Formula	Space group	Case	Method	Calculated band-gap energy [eV]	measured
TaNbPd6	P21/m	at 8 GPa	DFT (r2SCAN)	0.00	-
In4N2PAs	Amm2	-	hybrid DFT (HSE06)	0.00	-
K7AgO4	Imm2	-	hybrid DFT (HSE06)	1.57	-
PdS	P63/mmc	-	DFT (PBEsol)	0.00	PdS (P42/m): band gap = 1.6 eV (approximate, n-type)